Calculated properties

## Cd2Ag3 (Immm), -4.5% uniaxial strain along [001], other dimensions held
LDA (VWN) results
DOS within ~0.2 eV of E_F: 0.280 states/eV per atom

## AlV2 (No. 63), biaxially strained by +3% in the (010) plane
GAM results
DOS within ~0.2 eV of E_F: 1.112 states/eV per atom
strain energy: 12.22 meV atom⁻¹
mean in-plane normal stress in the tension-positive convention: 4.727 GPa

## WAgPtNi (I-4m2), on the lattice of WRhPtNi
GGA-PBEsol results
DOS within ~0.2 eV of E_F: 0.848 states/eV per atom
⟨v_F⟩: 2.583 10⁵ m/s
maximum atom-resolved spin moment: 0.000 Bohr magnetons
ħω_p (directional average): 3.696 eV
intraband plasma energy for polarisation parallel to the basal plane: 4.223 eV
free-carrier plasma energy in the c direction: 2.305 eV

## CoPt3 (Pm-3m), -1.5% biaxial strain in the (001) plane
r²SCAN+SOC results
remark: doubtful: the run may have ended in a false, metastable or unconverged electronic or spin state
DOS within ~0.2 eV of E_F: 1.067 states/eV per atom
maximum atom-resolved spin moment: 2.277 Bohr magnetons
maximum absolute m_orb over all atomic sites: 0.099 Bohr magnetons
measured: unstrained CoPt3 (Cu3Au type, Pm-3m): ordered moment 1.64 μB (for Co, atomically ordered)

## IrW3 (No. 223)
HSE results
DOS within ~0.2 eV of E_F: 0.616 states/eV per atom

## Se4Sn3Zn (No. 38), lattice fixed to that of Cd3ZnSe4
vdW-DF2 results
DOS within ~0.2 eV of E_F: 0.278 states/eV per atom

## HfTe2 (P63mc), +2% biaxial strain in the (0001) plane
MS0 results
DOS within ~0.2 eV of E_F: 0.190 states/eV per atom

## La4Sc (No. 166), under an applied pressure of 0.5 GPa
GGA-PBEsol results
DOS within ~0.2 eV of E_F: 1.671 states/eV per atom

## GaZr (No. 123), lattice fixed to that of ZrAl
HSE results
DOS within ~0.2 eV of E_F: 0.493 states/eV per atom
⟨v_F⟩: 6.971 10⁵ m/s

## Ag2Au3 (No. 71)
MVS results
DOS within ~0.2 eV of E_F: 0.243 states/eV per atom

## Mo2PtCu (Pmm2)
LDA results
DOS within ~0.2 eV of E_F: 0.610 states/eV per atom
⟨v_F⟩: 3.736 10⁵ m/s

## CaAu4ZnIn (I-4m2)
HSE results
DOS within ~0.2 eV of E_F: 0.327 states/eV per atom
G_VRH: 19.71 GPa
Young's modulus (Voigt–Reuss–Hill average): 55.24 GPa
elastic modulus C11: 127.3 GPa
elastic modulus C12: 92.58 GPa
elastic modulus C13: 60.79 GPa

## CdNiRhSc (No. 216)
HISS results
DOS within ~0.2 eV of E_F: 0.454 states/eV per atom
⟨v_F⟩: 4.387 10⁵ m/s

## Ag3IrSc4 (No. 123)
HSE results
DOS within ~0.2 eV of E_F: 0.590 states/eV per atom

## ScZr3 (No. 123), lattice fixed to that of YZr3
vdW-DF-cx results
DOS within ~0.2 eV of E_F: 1.597 states/eV per atom
⟨v_F⟩: 2.351 10⁵ m/s

## BCaNi3 (No. 99)
HSE results
DOS within ~0.2 eV of E_F: 0.433 states/eV per atom

## BaCaCu2P2 (No. 164)
LDA results
DOS within ~0.2 eV of E_F: 0.180 states/eV per atom

## Ge3IrLa (No. 107)
r²SCAN results
DOS within ~0.2 eV of E_F: 0.288 states/eV per atom

## AuCuSn (No. 139)
LDA results
DOS within ~0.2 eV of E_F: 0.278 states/eV per atom

## Al2F4V (No. 139), lattice fixed to that of VTl2F4
GGA-PBEsol results
DOS within ~0.2 eV of E_F: 0.599 states/eV per atom
spin polarization near the Fermi level: 75.73 %
maximum atom-resolved spin moment: 1.716 Bohr magnetons

## Ag2BaGe2 (No. 139)
HSE results
DOS within ~0.2 eV of E_F: 0.316 states/eV per atom

## BaCd2LaZn2 (No. 164), lattice fixed to that of BaLaAu2Zn2
GGA-PBEsol results
DOS within ~0.2 eV of E_F: 1.039 states/eV per atom
ħω_p (directional average): 4.000 eV
intraband plasma energy for polarisation parallel to the basal plane: 4.511 eV
free-carrier plasma energy in the c direction: 2.703 eV
orientation-averaged ρλ product: 12.39 10⁻¹⁶ Ω m²
basal-plane ρλ: 10.46 10⁻¹⁶ Ω m²

## CaZn3Au4 (P4/mmm)
r²SCAN results
DOS within ~0.2 eV of E_F: 0.294 states/eV per atom

## CaIrMnSi2 (No. 119)
r²SCAN results
DOS within ~0.2 eV of E_F: 0.283 states/eV per atom
spin polarization near the Fermi level: 11.28 %
maximum atom-resolved spin moment: 3.035 Bohr magnetons